formula; space group; case; theory; remark; electron effective mass [m_e]
rhombohedral Sc2CrFeO6 (scandium chromium iron oxide); #146; -; rev-vdW-DF2+U; doubtful; 2.75
ScBi2SbTe6; R3m; -; LDA; doubtful; 0.34
orthorhombic Mg2H2SnO5; #44; -; PBEsol; -; 0.45
hexagonal K6ZnSe4 (potassium zinc selenide); #186; P = 1.5 GPa; PBE; -; 0.29